According to transition-state theory on r²SCAN+rVV10, the reaction HfCl4 → HfCl3* + Cl* at a full inhibitor layer of benzotriazole (bound by benzotriazole → C6H5N3*; 2.0 per nm²), less one molecule per cell, on clean (110) facet of W (surface cell area 1.48 nm², p = 10 Pa) (remark: not checked against measurements; with estimated vibrations) has an Ea(from adsorbed state, 250 °C) in the Arrhenius rate law of 0.50 eV, a log10(A / s⁻¹) for the reaction from the adsorbed state at 250 °C of 13.1, a log k (base 10, k in s⁻¹) for the surface reaction from the adsorbed state at 250 °C of 8.3, a common logarithm of the rate coefficient for the reverse process (per second) at 250 °C of 12.1 and a log10 of the forward turnover frequency in s⁻¹ at 250 °C, neglecting the reverse reaction of 4.1. According to transition-state theory on r²SCAN+rVV10, the reaction O-H* + HfCl4 → O-HfCl3* + HCl at a full inhibitor layer of trimethoxy(propyl)silane (bound by Si(nPr)(OMe)3 + H* → SiC5H13O2* + CH4O; 1.8 per nm²) on TiN(111) terminated by a full O overlayer where the next N plane would sit, with one H per three O (surface cell area 1.62 nm², p = 10 Pa) (remark: not checked against measurements; an unconfirmed saddle; with estimated vibrations) has an Ea(from adsorbed state, 250 °C) in the Arrhenius rate law of 0.51 eV, a log10(A / s⁻¹) for the reaction from the adsorbed state at 250 °C of 10.9, a log k (base 10, k in s⁻¹) for the surface reaction from the adsorbed state at 250 °C of 6.0 and a lg of the reactive collision probability at the surface at 250 °C of -5.7. According to transition-state theory on ωB97M-V//r²SCAN+rVV10, the reaction O-H* + HfCp(NMe2)3 → O-Hf(C5H5)(NMe2)2* + HNMe2 (HfCp(NMe2)3 = (cyclopentadienyl)tris(dimethylamido)hafnium) at a full inhibitor layer of trimethoxy(phenyl)silane (bound by SiPh(OMe)3 + H* → SiC8H11O2* + CH4O; 2.1 per nm²) on amorphous SiO2 surface bearing 4.1 OH groups per nm² (surface cell area 1.45 nm², p = 10 Pa) (remark: not checked against measurements; an unconfirmed saddle; one patch of a glass that a learned potential made; the slab has a lower form; with estimated vibrations) has an Ea(from adsorbed state, 250 °C) in the Arrhenius rate law of 0.72 eV, a log k (base 10, k in s⁻¹) for the surface reaction from the adsorbed state at 250 °C of 1.7, a common logarithm of the rate coefficient for the reverse process (per second) at 250 °C of 8.9 and a lg of the reactive collision probability at the surface at 250 °C of -10.1. According to transition-state theory on optB88-vdW//r²SCAN+rVV10, the reaction [C6H6N]* + MoCl5 → Cl* + [C6H6N]MoCl4 at a full inhibitor layer of aniline (bound by aniline + OH* → C6H6N* + H2O; 4.5 per nm²) on amorphous Al2O3 surface bearing 7.2 OH groups per nm² (surface cell area 1.11 nm², p = 10 Pa) (remark: not checked against measurements; a higher saddle may lie on the way; from a constrained structure, not a true saddle; one patch of a glass that a learned potential made; the constraint may raise the top; the slab has a lower form; with estimated vibrations) has an Ea(from adsorbed state, 400 °C) in the Arrhenius rate law of 2.69 eV, a log k (base 10, k in s⁻¹) for the surface reaction from the adsorbed state at 400 °C of -9.8 and a lg of the reactive collision probability at the surface at 400 °C of -21.8. At the transition-state theory on optB88-vdW//r²SCAN+rVV10 level, the reaction O-H* + HfCl4 → O-HfCl3* + HCl at a full inhibitor layer of (dimethylamino)trimethylsilane (bound by SiMe3(NMe2) + H* → SiC3H9* + C2H7N; 2.5 per nm²) on amorphous HfO2 with 6.7 OH per nm² (1.19 nm² cell, gas at 10 Pa) (remark: not checked against measurements; one patch of a glass that a learned potential made; with estimated vibrations) shows an Ea(from adsorbed state, 250 °C) in the Arrhenius rate law of 0.87 eV, a log k (base 10, k in s⁻¹) for the surface reaction from the adsorbed state at 250 °C of 4.7, a common logarithm of the rate coefficient for the reverse process (per second) at 250 °C of 8.4 and a lg of the reactive collision probability at the surface at 250 °C of -3.4. At the transition-state theory on optB88-vdW//r²SCAN+rVV10 level, the reaction [C6H6N]* + Hf(MeCp)2Me(OMe) → Me* + [C6H6N]Hf(MeCp)2(OMe) (Hf(MeCp)2Me(OMe) = methoxo(methyl)bis(methylcyclopentadienyl)hafnium) at a full inhibitor layer of aniline (bound by aniline → C6H6N* + ½ H2; 5.4 per nm²) on clean (111) facet of Cu (surface cell area 1.48 nm², p = 10 Pa) (remark: not checked against measurements; a surface atom is drawn up, over an unknown barrier; an inhibitor lifts off the surface, over an unknown barrier; from a constrained structure, not a true saddle; its electronic state is in doubt; with estimated vibrations) shows an Ea(from adsorbed state, 250 °C) in the Arrhenius rate law of 2.30 eV, a log k (base 10, k in s⁻¹) for the surface reaction from the adsorbed state at 250 °C of -10.6 and a lg of the reactive collision probability at the surface at 250 °C of -22.5. At the transition-state theory on r²SCAN+rVV10 level, the reaction N-H* + Ru(EtCp)2 → N-Ru(EtCp)* + EtCpH (Ru(EtCp)2 = bis(ethylcyclopentadienyl)ruthenium) at a full inhibitor layer of butanal (bound by butanal → C4H8O*; 0.9 per nm²) on a-Si3N4 with 4.3 NH2/nm² and 4.3 NH/nm² (surface cell area 1.16 nm², p = 10 Pa) (remark: not checked against measurements; its edge-sharing tetrahedra may be unusually reactive; one patch of a glass that a learned potential made; the slab has a lower form; with estimated vibrations) shows an Ea(from adsorbed state, 250 °C) in the Arrhenius rate law of 2.45 eV, a log10(A / s⁻¹) for the reaction from the adsorbed state at 250 °C of 12.9, a log k (base 10, k in s⁻¹) for the surface reaction from the adsorbed state at 250 °C of -10.6, a common logarithm of the rate coefficient for the reverse process (per second) at 250 °C of 6.5, an Arrhenius activation energy of the gaseous product's desorption step, 250 °C of 0.98 eV and a log10 of the prefactor of desorption of the gaseous product in s⁻¹ at 250 °C of 18.4. According to transition-state theory on r²SCAN+rVV10, the reaction Hf(NMe2)4 → C8H23HfN4* + H* (by C-H scission; Hf(NMe2)4 = tetrakis(dimethylamido)hafnium) at a full inhibitor layer of butanethiol (bound by BuSH → C4H9S* + ½ H2; 5.7 per nm²) on clean (0001) facet of Ru (surface cell area 1.57 nm², p = 10 Pa) (remark: not checked against measurements; a surface atom is drawn up, over an unknown barrier; from a constrained structure, not a true saddle; with estimated vibrations) has an Ea(from adsorbed state, 250 °C) in the Arrhenius rate law of 4.83 eV, a log10(A / s⁻¹) for the reaction from the adsorbed state at 250 °C of 8.6, a log k (base 10, k in s⁻¹) for the surface reaction from the adsorbed state at 250 °C of -37.9 and a lg of the reactive collision probability at the surface at 250 °C of -52.5. At the transition-state theory on rev-vdW-DF2//r²SCAN+rVV10 level, the reaction Ru(EtCp)2 → C14H17Ru* + H* (by C-H scission; Ru(EtCp)2 = bis(ethylcyclopentadienyl)ruthenium) at a full inhibitor layer of butylphosphonic acid (bound by BuPO3H2 + OH* → PC4H10O3* + H2O; 5.6 per nm²), less one molecule per cell, on Cu native-oxide surrogate, Cu2O(100) with 5.6 bridging OH per square nanometer (surface cell area 1.43 nm², p = 10 Pa) (remark: not checked against measurements; a surface atom is drawn up, over an unknown barrier; from a constrained structure, not a true saddle; the reference layer relaxed to a lower form; with estimated vibrations) shows an Ea(from adsorbed state, 250 °C) in the Arrhenius rate law of 3.41 eV, a log k (base 10, k in s⁻¹) for the surface reaction from the adsorbed state at 250 °C of -18.8 and a lg of the reactive collision probability at the surface at 250 °C of -32.1. According to transition-state theory on r²SCAN+rVV10, the reaction Hf(OtBu)4 → C16H35HfO4* + H* (by C-H scission; Hf(OtBu)4 = tetrakis(tert-butoxo)hafnium) on bare C54-TiSi2(001) (1.57 nm² cell, gas at 10 Pa) (remark: this method missed its lab check on sticking probabilities; the slab has a lower form; with estimated vibrations) has an Ea(from adsorbed state, 250 °C) in the Arrhenius rate law of 0.72 eV, a log10(A / s⁻¹) for the reaction from the adsorbed state at 250 °C of 12.2, a log k (base 10, k in s⁻¹) for the surface reaction from the adsorbed state at 250 °C of 5.3, a common logarithm of the rate coefficient for the reverse process (per second) at 250 °C of 9.8 and a lg of the reactive collision probability at the surface at 250 °C of 0.0. According to transition-state theory on HSE06-D3(BJ)//r²SCAN+rVV10, the reaction Mo(CO)5* + H2 → Mo(CO)5(H2) (which leaves the surface) on hydroxylated monoclinic ZrO2(-111), with 4.5 bridging OH per nm², carrying the product of Mo(CO)6 → Mo(CO)5* + CO (1.33 nm² cell, gas at 10 Pa) (remark: not checked against measurements) has an Ea(from adsorbed state, 250 °C) in the Arrhenius rate law of 1.04 eV, a log k (base 10, k in s⁻¹) for the surface reaction from the adsorbed state at 250 °C of 2.5, a common logarithm of the rate coefficient for the reverse process (per second) at 250 °C of 10.3, an Arrhenius activation energy of the gaseous product's desorption step, 250 °C of 0.71 eV, a log10(k_des/s⁻¹) of the gaseous product at 250 °C of 11.3 and a lg of the reactive collision probability at the surface at 250 °C of -10.5.